Computed values

MGGAC run on In7P6As (R3m, No. 160) finished: calculated bandgap = 1.5 eV
HSE06 run on Al6P5As (P-4m2), +0.8% uniaxial strain along [001] finished: calculated bandgap = 2.1 eV
PBEsol run on Zn3Sn3Sb4P2 (Cm, No. 8) (remark: doubtful: it relaxed to a cell whose proportions differ from the given one's by over 8%) finished: formation energy per atom = 0.0 eV atom⁻¹
r2SCAN run on MgAlGaSnAs4 (I-4, No. 82), at a pressure of 2 GPa finished: lowest zone-centre optic mode frequency (negative when imaginary) = 73.00 cm^-1
PBEsol run on aluminum gallium titanium oxide AlGa3TiO8 (Cm, No. 8) finished: volume per atom = 11 Å³/atom
rVV10 run on SrTeSO6 (R3, No. 146) (remark: doubtful) finished: directionally averaged hole effective mass (harmonic mean) = 3.624 mₑ
EV93 run on BaSe2Te (Cc, No. 9) (remark: doubtful) finished: directionally averaged hole effective mass (harmonic mean) = 0.621 mₑ
PBEsol run on Cu3Sn intermetallic (Pm-3m, No. 221) (remark: without LO-TO splitting) finished: highest-frequency Γ mode without LO–TO splitting = 206 cm^-1
PET-MAD-S 1.6 (machine-learned potential) run on Au3TaS3Te (R3m, No. 160) finished: formation energy per atom = -0.4 eV atom⁻¹
revTPSS run on Mg2SeTe (I-42d, No. 122), at a pressure of 6 GPa finished: volume per atom = 27 Å³/atom
PET-OMat-S (machine-learned potential) run on Cd3Zn2SeTe4 (R3m, No. 160) finished: lowest zone-centre optic mode frequency (negative when imaginary) = 22.66 cm^-1, average lattice thermal conductivity at 300 K = 4.324 W/mK, phonon thermal conductivity κ_ph in the plane normal to c at 300 K = 4.511 W/mK, mean phonon thermal conductivity κ_ph at 300 K, excluding phonon-isotope scattering = 4.408 W/mK
r2SCAN run on TiNi2 (Cmcm), +2% uniaxial strain along [010] finished: E_strained − E_unstrained = 2.219 meV per atom, uniaxial stress (tension positive) = 3.035 GPa